β-silicon nitride (P6₃/m), nitrogen self-interstitial, charge 0, C1 but nearly Cs symmetry, local vibrational mode: the highest of 2, mainly a stretch of N-N
functional: r2SCAN meta-GGA
KE(defect N)/KE(mode): 0.51
mode kinetic energy fraction on N at 1.32 Å from the defect's N: 0.46
polar angle θ of the displacement relative to c (defect N): 89 °

gas-phase TeO₂F₂ fragmenting into TeOF₂ and atomic oxygen
functional: CCSD(T)//ωB97X-D3(BJ)
remark: not checked against measurements
D_0: 2.01 eV

a-Si:H with C_H = 10 at.% (simulation cell: H₁₂Si₁₀₈), reaction Si-H + HF → Si-F + H2 of one molecule with one Si-H bond, at one 1.5 Å bond picked as typical, with the attacked Si bonded to H at 1.50, Si at 2.35, Si at 2.36 and Si at 2.36 Å, and the leaving H to 1 Si
functional: transition-state theory on r2SCAN+rVV10
remark: not checked against measurements; a learned potential made the glass; some cells of the glass have a lower form; no tunnelling or back reaction
log10 of the reaction rate per bond in s⁻¹ at 400 °C, in equilibrium with the gas at 1 bar: -3.6
log10 of the reaction rate per bond in s⁻¹ at 900 °C, in equilibrium with the gas at 1 bar: 0.7

gallium zinc oxide (amorphous, 1 Ga per 1 Zn), O atom (bonded to 2 Ga and 1 Zn; 3.81 Å from the defect) at interstitial H (charge -1; as H on metal; nearest metals Zn at 1.6 Å, Zn at 1.9 Å, Ga at 2.2 Å, Ga at 3.0 Å and Ga at 3.1 Å)
functional: LAK on r2SCAN geometries
remark: such values missed their lab check; a learned potential made the glass; usually not the lowest form at this charge
¹⁷O quadrupole coupling constant (C_Q): 4.47 MHz

(0001)-oriented SiC (4H polytype) with one OH bonded to each uppermost silicon atom, band of the Si-O stretch of OH bonded to Si (mixed with the motion of the slab's own bonds; the lower in wavenumber of 2 such; 11 modes per cell), 1.0 nm² cell
functional: rev-vdW-DF2
remark: an idealized termination
average length of the stretching bonds: 1.670 angstrom

initially clean Ni(111) after adsorption of 6.4 Cl atoms per nm², reaction 1/2 Cl2(g) → Cl(surface), 0.62 nm² cell
functional: r2SCAN+rVV10
remark: this method missed its lab check
cumulative average reaction energy up to this coverage, starting from zero: -2.56 eV
mean energy change of the reaction on going from 4.8 nm⁻² to this coverage: -2.50 eV

O diffusion along the (101̄1)[12̄10] symmetric tilt grain boundary in hcp Ru
functional: DFT (PBEsol)
remark: the same calculation in r2SCAN missed its lab check
energy penalty for substitutional occupancy by O relative to its most stable state there: 0.43 eV
energy of the O interstitial relative to the lowest-energy O configuration there: 0.00 eV

reaction Ru(Me-amd)(CO)* → Ru(Me-amd)* + CO* on Al-terminated RuAl(100), Me-amd: N,N'-dimethylacetamidinate
functional: harmonic transition-state theory on rev-vdW-DF2
remark: this method missed its lab check on barriers
log10 kf(200 °C) in s⁻¹: -9.9
log10 kf(300 °C) in s⁻¹: -5.6
log10 kf(400 °C) in s⁻¹: -2.6
log10 of the reverse rate coefficient in s⁻¹ per surface site at 300 °C, for unit coverages of the reacting species: 12.4

gaseous WOCl3, name: trichlorooxotungsten
functional: binary-encounter-Bethe (BEB) theory on Hartree-Fock orbitals with an ωB97M-V threshold
remark: not checked against measurements; Hartree-Fock's electronic state may differ from DFT's
electron-impact ionization rate constant (Maxwellian EEDF, Te = 2 eV): 2.1e-16 m³/s
electron-impact ionization rate constant (Maxwellian EEDF, Te = 3 eV): 1.9e-15 m³/s
electron-impact ionization rate constant (Maxwellian EEDF, Te = 5 eV): 1.4e-14 m³/s
electron-impact ionization rate constant (Maxwellian EEDF, Te = 10 eV): 8.4e-14 m³/s

gas-phase reaction ZnMe → Zn + Me
functional: a collision-limit estimate on ωB97M(2)//PBE0-D3(BJ)
remark: not checked against measurements
upper limit of log10 k∞ (k∞ in s⁻¹) at 200 °C: 7.4
upper limit of log10 k∞ (k∞ in s⁻¹) at 300 °C: 8.8
upper limit of log10 k∞ (k∞ in s⁻¹) at 400 °C: 9.7

zirconium monosilicide (ZrSi) (Cmcm), 0.2 at.% excess Zr
functional: r2SCAN + dilute-defect thermodynamics
remark: this method missed its lab check on diffusion in compounds; a lower path may exist
effective Arrhenius activation energy at 300 °C for vacancy-mechanism diffusion along [010] via V_Si, vacancy formation included: 5.43 eV
effective Arrhenius activation energy at 300 °C for vacancy-mechanism diffusion along [010] via V_Zr, vacancy formation included: 8.96 eV
total effective activation energy Qb for diffusion parallel to the b axis by the Si antisite/vacancy defect pair at 300 °C, sum of formation and migration terms: 14.36 eV
total effective activation energy Qb for diffusion parallel to the b axis by the Zr antisite/vacancy defect pair at 300 °C, sum of formation and migration terms: 4.47 eV
Q2V,eff (∥ b, 300 °C), E_f,2V + Em,2V: 6.78 eV
apparent activation energy for b-axis diffusion at 300 °C, Si interstitial mechanism, formation plus migration: 9.28 eV

indium zinc oxide (amorphous, 1 In per 3 Zn), Zn atom (bonded to 4 O; 3.77 Å from the defect) at an O vacancy (charge 0; the missing O was bonded to 2 In and 1 Zn; nearest metals Zn at 1.6 Å, In at 1.9 Å, In at 2.3 Å, Zn at 2.7 Å and Zn at 3.1 Å)
functional: r2SCAN meta-GGA
remark: such values missed their lab check; a learned potential made the glass; it may ionize in a larger cell
C_Q (e²qQ/h) of ⁶⁷Zn: 10.0 MHz
quadrupolar asymmetry parameter ηQ: 0.77

amorphous SiO₂ with 4.1 OH/nm², reaction [C11H19O2]* + Ru(EtCp)2 → EtCp* + [C11H19O2]Ru(EtCp)* (Ru(EtCp)2 = bis(ethylcyclopentadienyl)ruthenium) at a full inhibitor layer of 2,2,6,6-tetramethyl-3,5-heptanedione (enol) (bound by Hthd + OH* → C11H19O2* + H2O; 1.4 per nm²), less one molecule per cell,, 1.45 nm² cell, gas at 10 Pa
functional: transition-state theory on HSE06-D3(BJ)//r2SCAN+rVV10
remark: not checked against measurements; from a constrained structure, not a true saddle; one patch of a glass that a learned potential made; the final products' energy is unknown; the slab has a lower form; with estimated vibrations
log10(net TOF / s⁻¹) at 150 °C, without competing reactions: -71.3
log10(net TOF / s⁻¹) at 250 °C, without competing reactions: -57.9
log10(net TOF / s⁻¹) at 350 °C, without competing reactions: -48.8

dissociation of GeS⁺ into Ge and S⁺ in the gas phase
functional: ωB97M-V//ωB97X-D3(BJ)
remark: not checked against measurements; an atom's spin-orbit lowering may be too small
dissociation energy at 0 K: 6.12 eV

reaction star-C4* → CCC* + C* on Ru/Si-terminated CsCl-type RuSi(110), star-C4: three bare carbon atoms around a fourth
functional: harmonic transition-state theory on rev-vdW-DF2
remark: this method missed its lab check on barriers
log10 kf(200 °C) in s⁻¹: 1.0
log10 kf(300 °C) in s⁻¹: 3.2
log10 kf(400 °C) in s⁻¹: 4.8
log10 of the reverse rate coefficient in s⁻¹ per surface site at 300 °C, for unit coverages of the reacting species: 1.3

gas-phase reaction e + HfCl₄(AsH₃) → HfCl₃(AsH₃) + Cl⁺ + 2e
functional: r2SCAN-D4//ωB97X-D3(BJ)
remark: not checked against measurements
Eth (thermochemical, 0 K): 18.13 eV

Pt(MeCp)Me3 adsorbed on bare Ir(111), coverage 0.98 per nm², intact
functional: r2SCAN+rVV10
shortest C(adsorbate)-Ir(surface) bond length: 2.13 angstrom
maximum change in Pt–C bond length upon adsorption: 0.400 angstrom
maximum adsorption-induced C–C bond length change: 0.107 angstrom
maximum change in C–H bond length upon adsorption: 0.034 angstrom

polar orthorhombic (Pca21) ZrO2 with Pr on 6.25% of the cation sites and compensating vacancies on 1.56% of the O sites, stress-free, one quasi-random Zr30Pr2O63 cell
functional: r2SCAN+rVV10
mean qB(Pr): 2.21 e
mean qB(Zr): 2.68 e
mean qB(O): -1.35 e

indium zinc oxide (amorphous, 1 In per 5 Zn), O atom (bonded to 2 In and 3 Zn; to 1 In and 3 Zn without the defect; 2.94 Å from the defect) at an O vacancy (charge 0; the missing O was bonded to 3 In; nearest metals In at 1.8 Å, In at 1.9 Å, In at 2.3 Å, Zn at 3.1 Å and Zn at 3.2 Å)
functional: HSE06 on r2SCAN geometries
remark: such values missed their lab check; a learned potential made the glass
¹⁷O quadrupole coupling constant (C_Q): 2.27 MHz

zinc-blende GaAs (F-43m), Pt on Ga's site, charge -1, no free-carrier scattering, 1e20 defects/cm³, 300 K, relaxation-time approximation
functional: HSE06 (partly with r2SCAN force constants) + T-matrix and Boltzmann transport
remark: the same calculation in r2SCAN missed its lab check on dopants that give free carriers; the defect's scattering is probably a little low; rough, as its electronic state depends on the k-points; the force constants are rough
phonon frequency f_50 at 50% of the accumulated κph: 1.9 THz
phonon MFP Λ at κ_cum/κL = 50%: 69 nm

gas-phase abstraction from MoO₂F₂ by atomic hydrogen to form MoO₂F and HF
functional: PW6B95-D3(BJ)//ωB97X-D3(BJ)
remark: the same calculation in ωB97M-V missed its lab check on activation energies
activation enthalpy at 298 K relative to the separated reactants on the doublet surface: 51.0 kJ/mol

TiSi (Pnma), randomly placed interstitial O atoms, 6.2 per 100 lattice sites
functional: LDA on PBEsol geometries
Fermi-level DOS per atom: 0.39 states/(eV atom)

TiO₂ (anatase, 8 f.u.) with 2 of the Ti sites occupied by Ca and 2 of the O sites vacant, lowest arrangement found, stress-free, space group P-1
functional: DD-PBE0 on r2SCAN+rVV10 geometries
remark: not checked against measurements; the anatase cell is probably only metastable; the anatase cell is partly reconstructed
calculated E_gap: 4.99 eV

the gas-phase dissociative electron attachment e⁻ + AlMe3(NCMe) → AlMe2(NCMe) + CH3⁻, NCMe: acetonitrile
functional: r2SCAN-D4//ωB97X-D3(BJ)
remark: not checked against measurements
Eth (thermochemical, 0 K): 2.92 eV